Crystal; Space group; Case; Theory; Remark; Result
H/NiAl(110) with 4.3 H atoms nm⁻² adsorbed on the originally clean surface; -; 0.92 nm² cell; RPBE//r2SCAN+rVV10; r2SCAN+rVV10 missed its lab check on level shifts; "electronic work function 4.41 eV; work-function difference, modified minus unmodified surface -0.21 eV"
silicon adatom layer on the CoSi2(110) surface exposing both cobalt and silicon; -; 1.21 nm² cell; rev-vdW-DF2; lies above a mixture of thinner and denser layers in rev-vdW-DF2; "work function Φ at 2.5 nm⁻² 4.91 eV; adsorbate Bader charge, averaged over the adlayer, at 2.5 adsorbates/nm² 0.14 e; work function Φ at 4.9 nm⁻² 4.78 eV; adsorbate Bader charge, averaged over the adlayer, at 4.9 adsorbates/nm² 0.17 e; work function Φ at 7.4 nm⁻² 4.79 eV; adsorbate Bader charge, averaged over the adlayer, at 7.4 adsorbates/nm² 0.09 e"
F-covered W(110) at a coverage of 28.3 F atoms/nm², starting from the clean surface; -; 0.85 nm² cell; rev-vdW-DF2//r2SCAN+rVV10; "a rebuilt layer, which a real surface needn't reach; r2SCAN+rVV10 missed its lab check on level shifts"; "electronic work function 5.64 eV; work-function difference, modified minus unmodified surface 0.65 eV"
an adlayer of atomic Ti on N/Ti-terminated TiN(100); -; 1.07 nm² cell; rev-vdW-DF2; -; "work function Φ at 0.9 nm⁻² 3.04 eV; adsorbate Bader charge, averaged over the adlayer, at 0.9 adsorbates/nm² 0.73 e; work function Φ at 11.2 nm⁻² 4.08 eV; adsorbate Bader charge, averaged over the adlayer, at 11.2 adsorbates/nm² 0.38 e; work function Φ at 14.0 nm⁻² 4.04 eV; adsorbate Bader charge, averaged over the adlayer, at 14.0 adsorbates/nm² 0.26 e"
NbAs; I4_1md; freestanding 1.13-nm-thick (112)-oriented thin film, 10 atomic layers, unlike faces with the top one Nb-terminated; PBEsol on rescaled r2SCAN geometries; this method missed its lab check on elements' work functions; mean work function φ (upper and lower surfaces) 4.18 eV
WC; P-6m2; freestanding 2.98-nm-thick (0001)-oriented thin film, 21 atomic layers, both faces W-terminated; RPBE on rescaled r2SCAN geometries; this method missed its lab check on elements' work functions; workfunction ϕ 4.86 eV
NiSi2; Fm-3m; free-standing 0.62 nm thick (111) film, 6 atomic layers, both faces Si-terminated and cut 0.78 Å above the next Ni layer, with 8 O atoms/nm² adsorbed in an ordered layer on the top face; RPBE on rescaled r2SCAN geometries; this method missed its lab check on elements' work functions; mean work function φ (upper and lower surfaces) 5.30 eV
PF3/Pt(111); -; 1.29 nm² cell; rev-vdW-DF2; -; "work function Φ at 3.1 nm⁻² 5.37 eV; adsorbate Bader charge, averaged over the adlayer, at 3.1 adsorbates/nm² 0.26 e; work function Φ at 3.9 nm⁻² 5.57 eV; adsorbate Bader charge, averaged over the adlayer, at 3.9 adsorbates/nm² 0.23 e; work function Φ at 4.7 nm⁻² 6.01 eV; adsorbate Bader charge, averaged over the adlayer, at 4.7 adsorbates/nm² 0.20 e"
C2H5 adlayer on the Al-terminated RuAl(100) surface; -; 1.07 nm² cell; rev-vdW-DF2; a forced packing, past saturation; "work function Φ at 10.2 nm⁻² 4.85 eV; adsorbate Bader charge, averaged over the adlayer, at 10.2 adsorbates/nm² -0.69 e; work function Φ at 11.2 nm⁻² 4.43 eV; adsorbate Bader charge, averaged over the adlayer, at 11.2 adsorbates/nm² -0.72 e"
epitaxial Cu lattice-matched in-plane to TiN(111), with a full layer of O at the positions of the next N atoms; -; 2 monolayers; r2SCAN+rVV10; an idealized termination; "electronic work function (EWF) 4.06 eV; shortest distance between the first layer and substrate O atoms 1.93 Å; mean Bader charge per first-layer atom 0.26 e; layer-resolved Hirshfeld spin moment per atom of the top layer, absolute value 0.00 μB; d-band centre of the outermost atomic layer, referenced to the Fermi energy -2.20 eV"
Au; Fm-3m; free-standing [110] nanowire (d = 1.04 nm), 14 atoms per repeat; RPBE on rescaled r2SCAN geometries; this method missed its lab check on elements' work functions; workfunction ϕ 4.90 eV
an adlayer of CHC on Cu(111); -; 0.9 nm² cell; rev-vdW-DF2; -; "work function Φ at 1.1 nm⁻² 4.74 eV; adsorbate Bader charge, averaged over the adlayer, at 1.1 adsorbates/nm² -0.63 e; work function Φ at 4.4 nm⁻² 4.25 eV; adsorbate Bader charge, averaged over the adlayer, at 4.4 adsorbates/nm² -0.63 e; work function Φ at 5.5 nm⁻² 3.84 eV; adsorbate Bader charge, averaged over the adlayer, at 5.5 adsorbates/nm² -0.54 e"